DFT results

At the HSE06 ΔSCF on r2SCAN+rVV10 geometries level, a Br atom (bonded to Si of the surface) of reacted HBr (split into Br (on Si) and H (on Si)) on pristine p(2×2)-reconstructed Si(100) with buckled dimers (surface coverage 0.85 nm⁻²) (remark: its lab check passed, but had no case like this; other products may be lower) shows a core-level Br 3d5/2 binding energy (from the vacuum level of the adsorbate-free surface, calibrated to one measured line) of 74.13 eV.
At the PBEsol ΔSCF on r2SCAN+rVV10 geometries level, a Br atom (bonded to Ga; one of 3 alike) of gaseous gallium tribromide (GaBr3) (in the isolated-molecule limit) (remark: its lab check passed, but lacked some of these elements) shows a core-level Br 3d5/2 binding energy (from the vacuum level, calibrated to one measured line) of 76.36 eV and a core-level Br 3d5/2 binding-energy shift (relative to Br bonded to H in gaseous HBr) of -1.00 eV.
According to RPBE ΔSCF on r2SCAN+rVV10 geometries, a Br atom (in Br2Si; bonded to Si, and to Ru of the surface) of reacted SiBr4 (split into Br2Si (on O and Ru) and 2 × Br (on Ru)) on 0.25 ML O(hcp)/Ru(0001)-(2×2) (surface coverage 0.99 nm⁻²) (remark: its lab check passed, but had no case like this; other products may be lower) has a core-level Br 3d5/2 binding energy (from the Fermi level, calibrated to one measured line) of 68.98 eV.
According to r2SCAN ΔSCF on r2SCAN+rVV10 geometries, a Br atom (bonded to Hf, and to Ti of the surface; one of 4 alike) of intact adsorbed HfBr4 on bare TiN(100) (coverage 0.86 per nm²) (remark: its lab check passed, but had no case like this) has a core-level Br 3d5/2 binding energy (from the Fermi level, calibrated to one measured line) of 69.93 eV.
At the PBEsol ΔSCF on r2SCAN+rVV10 geometries level, a Br atom (bonded to Hf, and to Hf of the surface; one of 3 alike) of intact adsorbed HfBr4 on hydroxylated monoclinic HfO2(-111), with 2.3 terminal OH and 2.3 bridging OH per nm² (coverage 0.76 per nm²) (remark: its lab check passed, but had no case like this; at best metastable, as a reacted form is lower; a bond of the surface opens) shows a core-level Br 3d5/2 binding energy (from the vacuum level of the adsorbate-free surface, calibrated to one measured line) of 73.97 eV.
According to r2SCAN ΔSCF on r2SCAN+rVV10 geometries, a Br atom (bonded to Al) of intact adsorbed AlBr3 on α-cristobalite SiO2(101) with 4.9 single silanols per nm² (coverage 0.61 per nm²) (remark: its lab check passed, but had no case like this) has a core-level Br 3d5/2 binding energy (from the vacuum level of the adsorbate-free surface, calibrated to one measured line) of 74.90 eV.
According to PBEsol ΔSCF on r2SCAN+rVV10 geometries, a Br atom (bonded to 3 Ir of the surface) of adsorbed atomic Br on clean Ir(111) (surface coverage 0.98 nm⁻²) has a core-level Br 3d5/2 binding energy (from the Fermi level, calibrated to one measured line) of 69.38 eV.
At the PBEsol ΔSCF on r2SCAN+rVV10 geometries level, a Br atom (bonded to Zr; one of 4 alike) of gaseous zirconium tetrabromide (ZrBr4) (isolated molecule) (remark: its lab check passed, but lacked some of these elements) shows a core-level Br 3d5/2 binding energy (from the vacuum level, calibrated to one measured line) of 76.07 eV and a core-level Br 3d5/2 binding-energy shift (relative to Br bonded to H in gaseous HBr) of -1.29 eV.
At the PBEsol ΔSCF on r2SCAN+rVV10 geometries level, a Br atom (bonded to Ge of the surface) of reacted HBr (split into Br (on Ge) and H (on Ge)) on bare Ge(100), with buckled dimers (p(2×2)) (coverage 0.78 per nm²) (remark: its lab check passed, but had no case like this; other products may be lower) shows a core-level Br 3d5/2 binding energy (from the vacuum level of the adsorbate-free surface, calibrated to one measured line) of 73.42 eV.
According to PBEsol ΔSCF on r2SCAN+rVV10 geometries, a Br atom (bonded to Hf; accepting 2 H bonds from N; one of 4 alike) of intact adsorbed HfBr4 on β-Si₃N₄(0001) termination carrying 6.0 NH₂ + 6.0 NH per nm² (surface coverage 0.67 nm⁻²) (remark: its lab check passed, but had no case like this) has a core-level Br 3d5/2 binding energy (from the vacuum level of the adsorbate-free surface, calibrated to one measured line) of 73.13 eV.
According to r2SCAN ΔSCF on r2SCAN+rVV10 geometries, a Br atom (bonded to Hf; accepting an H bond from O; one of 4 alike) of intact adsorbed HfBr4 on 4H-SiC(0001) surface whose top silicon atoms each carry one chemisorbed OH (surface coverage 1.02 nm⁻²) (remark: its lab check passed, but had no case like this; an idealized termination) has a core-level Br 3d5/2 binding energy (from the vacuum level of the adsorbate-free surface, calibrated to one measured line) of 72.72 eV.
According to HSE06 ΔSCF, an added Br atom (bonded to 1 Si at 2.24 Å; 0.4 Å into the amorphous SiO2 from the Si/SiO2 interface at the channel's upper face) at a Si dangling bond (backed by two Si and one O) with added Br (charge 0; 0.2 Å into the Si from the Si/SiO2 interface at the channel's upper face) in a stack of HfO₂-on-SiO₂ dielectric stack on the (001) surface of silicon (remark: atoms' shifts narrowly missed their lab check; one small model of the interface) has a core-level Br 3d5/2 binding energy (from the valence band maximum of Si, calibrated to one measured line) of 68.60 eV.
At the r2SCAN ΔSCF on r2SCAN+rVV10 geometries level, a Br atom (bonded to Zr of the surface; accepting 2 H bonds from O) of reacted HBr (split into Br (on Zr) and H (on O)) on hydroxyl-covered monoclinic ZrO₂(-111) with a bridging OH density of 4.5 × 10¹⁴ cm⁻² (surface coverage 0.75 nm⁻²) (remark: its lab check passed, but had no case like this; other products may be lower) shows a core-level Br 3d5/2 binding energy (from the vacuum level of the adsorbate-free surface, calibrated to one measured line) of 73.22 eV.
At the PBEsol ΔSCF on r2SCAN+rVV10 geometries level, a Br atom (bonded to Si and Co of the surface; one of 2 alike) of reacted Br2 (split into 2 × Br (on Co and Si)) on CoSi₂(111) (bare, Si-Co-Si termination) (surface coverage 0.91 nm⁻²) (remark: its lab check passed, but had no case like this; other products may be lower) shows a core-level Br 3d5/2 binding energy (from the Fermi level, calibrated to one measured line) of 69.03 eV.
According to PBEsol ΔSCF on r2SCAN+rVV10 geometries, a Br atom (in Br3Ti; bonded to Ti, and to Ru of the surface; one of 3 alike) of reacted TiBr4 (split into Br3Ti (on Al and Ru) and Br (on Ru)) on bare (110) face of RuAl (surface coverage 1.00 nm⁻²) (remark: its lab check passed, but had no case like this; other products may be lower) has a core-level Br 3d5/2 binding energy (from the Fermi level, calibrated to one measured line) of 69.19 eV.
At the RPBE ΔSCF on r2SCAN+rVV10 geometries level, a Br atom (bonded to Ti, and to Cu of the surface; one of 2 alike) of intact adsorbed TiBr4 on bare Cu(111) (coverage 1.14 per nm²) (remark: its lab check passed, but had no case like this) shows a core-level Br 3d5/2 binding energy (from the Fermi level, calibrated to one measured line) of 68.94 eV.
According to RPBE ΔSCF on r2SCAN+rVV10 geometries, a Br atom (bonded to Ta; Br-Ta 2.48 Å; one of 2 alike) of gaseous tantalum pentabromide (TaBr5) (in the isolated-molecule limit) (remark: its lab check passed, but lacked some of these elements) has a core-level Br 3d5/2 binding energy (from the vacuum level, calibrated to one measured line) of 75.48 eV and a core-level Br 3d5/2 binding-energy shift (relative to Br bonded to H in gaseous HBr) of -1.88 eV.
According to PBEsol ΔSCF on r2SCAN+rVV10 geometries, a Br atom (bonded to In; one of 3 alike) of gaseous indium tribromide (InBr3) (in the isolated-molecule limit) (remark: its lab check passed, but lacked some of these elements) has a core-level Br 3d5/2 binding energy (from the vacuum level, calibrated to one measured line) of 76.09 eV and a core-level Br 3d5/2 binding-energy shift (relative to Br bonded to H in gaseous HBr) of -1.27 eV.
According to RPBE ΔSCF on r2SCAN+rVV10 geometries, a Br atom (bonded to Ti; one of 4 alike) of gaseous titanium tetrabromide (TiBr4) (in the isolated-molecule limit) has a core-level Br 3d5/2 binding energy (from the vacuum level, calibrated to one measured line) of 75.95 eV and a core-level Br 3d5/2 binding-energy shift (relative to Br bonded to H in gaseous HBr) of -1.41 eV.
According to r2SCAN ΔSCF on r2SCAN+rVV10 geometries, a Br atom (bonded to 3 Mo of the surface) of reacted HBr (split into Br (on Mo) and H (on Mo)) on Mo(110)-(2×1) with 0.5 ML of O in threefold hollow sites (surface coverage 0.89 nm⁻²) (remark: other products may be lower) has a core-level Br 3d5/2 binding energy (from the Fermi level, calibrated to one measured line) of 69.12 eV.
According to RPBE ΔSCF on r2SCAN+rVV10 geometries, a Br atom (bonded to H, and to Rh of the surface) of intact adsorbed HBr on clean Rh(111) (surface coverage 1.01 nm⁻²) (remark: at best metastable, as a reacted form is lower) has a core-level Br 3d5/2 binding energy (from the Fermi level, calibrated to one measured line) of 70.52 eV.
According to r2SCAN ΔSCF on r2SCAN+rVV10 geometries, a Br atom (bonded to Ge of the surface) of reacted Br2 (split into Br (on Ge) and Br (on Si)) on Si₀.₅Ge₀.₅(100)-(2×1) with the dangling bond of every dimer atom saturated by one H (surface coverage 0.82 nm⁻²) (remark: its lab check passed, but had no case like this; one random arrangement of the alloy; other products may be lower) has a core-level Br 3d5/2 binding energy (from the vacuum level of the adsorbate-free surface, calibrated to one measured line) of 73.54 eV.
At the PBEsol ΔSCF on r2SCAN+rVV10 geometries level, a Br atom (bonded to Al of the surface) of reacted SiBr4 (split into Br3Si (on Al and O) and Br (on Al)) on bare alpha-Al₂O₃ (0001) (surface coverage 0.73 nm⁻²) (remark: its lab check passed, but had no case like this; other products may be lower) shows a core-level Br 3d5/2 binding energy (from the vacuum level of the adsorbate-free surface, calibrated to one measured line) of 73.20 eV.
According to r2SCAN ΔSCF on r2SCAN+rVV10 geometries, a Br atom (bonded to Ga of the surface) of reacted HBr (split into Br (on Ga) and H (on N)) on bare (10-10) face of GaN (surface coverage 1.01 nm⁻²) (remark: its lab check passed, but had no case like this; other products may be lower) has a core-level Br 3d5/2 binding energy (from the vacuum level of the adsorbate-free surface, calibrated to one measured line) of 73.70 eV.
At the PBEsol ΔSCF on r2SCAN+rVV10 geometries level, a Br atom (bonded to 2 Ni and Al of the surface) of reacted SiBr4 (split into Br3Si (on Al and Ni) and Br (on Al and Ni)) on bare (110) face of NiAl (surface coverage 1.08 nm⁻²) (remark: its lab check passed, but had no case like this; other products may be lower) shows a core-level Br 3d5/2 binding energy (from the Fermi level, calibrated to one measured line) of 69.34 eV.
At the r2SCAN ΔSCF on r2SCAN+rVV10 geometries level, a Br atom (bonded to Sb; one of 3 alike) of gaseous antimony tribromide (SbBr3) (in the isolated-molecule limit) (remark: its lab check passed, but lacked some of these elements) shows a core-level Br 3d5/2 binding energy (from the vacuum level, calibrated to one measured line) of 75.84 eV, a core-level Br 3d5/2 binding-energy shift (relative to Br bonded to H in gaseous HBr) of -1.52 eV, an initial-state part of the Br 3d5/2 shift (relative to Br bonded to H in gaseous HBr) of -0.06 eV and a final-state (screening) part of the Br 3d5/2 shift (relative to Br bonded to H in gaseous HBr) of -1.46 eV.
At the r2SCAN ΔSCF on r2SCAN+rVV10 geometries level, a Br atom (bonded to Si, and to Ni of the surface) of intact adsorbed SiBr4 on bare NiSi(010), in the setting Pnma, whose b is the shortest axis (coverage 0.89 per nm²) (remark: its lab check passed, but had no case like this; the thin slab distorts; the surface is metastable, as it has a lower form; at best metastable, as a reacted form is lower) shows a core-level Br 3d5/2 binding energy (from the Fermi level, calibrated to one measured line) of 70.53 eV.
At the r2SCAN ΔSCF on r2SCAN+rVV10 geometries level, a Br atom (bonded to Si; one of 4 alike) of gaseous silicon tetrabromide (SiBr4) (in the isolated-molecule limit) shows a core-level Br 3d5/2 binding energy (from the vacuum level, calibrated to one measured line) of 76.54 eV, a core-level Br 3d5/2 binding-energy shift (relative to Br bonded to H in gaseous HBr) of -0.82 eV, an initial-state part of the Br 3d5/2 shift (relative to Br bonded to H in gaseous HBr) of 0.29 eV and a final-state (screening) part of the Br 3d5/2 shift (relative to Br bonded to H in gaseous HBr) of -1.11 eV.